Simulation summary

We ran r²SCAN+rVV10+SOC on Sn substituting for Bi (site 2 of 2) in CuBi4Te7 (P-3m1) (1 in 12) (remark: doubtful: it includes the strain energy of another functional's geometry) and found that its substitution energy is -0.04 eV.

When Pd-site Ag (Ag<sub>Pd</sub>) in rhombohedral Pd<sub>3</sub>AuSn<sub>2</sub>Sb<sub>6</sub> (R-3) (1 in every 6 substituted) is calculated with HSE06, the substitution energy is 1.74 eV.

We ran SevenNet-l3i5 (machine-learned potential) on Co-site Ir (Ir<sub>Co</sub>) (12-fold site) in hexagonal Co<sub>2</sub>Al<sub>5</sub> (P6<sub>3</sub>/mmc) (1 in every 8 substituted) and found that its substitution energy is -1.06 eV.

When Bi substituting for Te (next to 1 Cd, 1 Pb and 4 Sn) in Pb2CdSnTe4 (P4mm) (1 in 16) is calculated with LDA, the substitution energy is 0.92 eV.

When Si-site Ga (Ga<sub>Si</sub>) (site 4 of 4) in monoclinic Si<sub>7</sub>C<sub>2</sub>Ge<sub>5</sub> (C2) (1 in every 21 substituted) is calculated with LDA (remark: doubtful: it includes the strain energy of another functional's geometry), the substitution energy is 0.51 eV.

We ran SCAN on Rh-site Au (Au<sub>Rh</sub>) in rhombohedral Y<sub>2</sub>Ir<sub>3</sub>Rh (R-3m) (1 in every 4 substituted) (remark: doubtful: it includes the strain energy of another functional's geometry) and found that its substitution energy is 0.41 eV.

When Pb substituting for Sb in SbAs3Te6 (P21/m) (1 in 4) is calculated with r²SCAN+rVV10 (remark: doubtful: it includes the strain energy of another functional's geometry), the substitution energy is -0.33 eV.

We ran r2SCAN on Ag substituting for Cd (site 3 of 3) in Rb2Cd5As4 (Cmcm) (1 in 20) and found that its substitution energy is 0.93 eV.

When Al-site Ir (Ir<sub>Al</sub>) in Rh2O3(II)-type Al<sub>2</sub>O<sub>3</sub> (1 in every 16 substituted) is calculated with HSE06, the substitution energy is 6.95 eV.

We ran r2SCAN on cadmium incorporated on the copper sublattice in CuS₃SnY (No. 40) (1 of 6 replaced) and found that its substitution energy is 1.35 eV.

We ran r2SCAN on Cu substituting for Zn (8-fold site) in BaMg6Zn4 (P-6m2) (1 in 12) and found that its substitution energy is 0.34 eV.

When Sb substituting for Ge (site 1 of 4) in Sn2Si5Ge7 (I-4m2) (1 in 14) is calculated with HSE06 (remark: doubtful: it includes the strain energy of another functional's geometry), the substitution energy is 1.07 eV.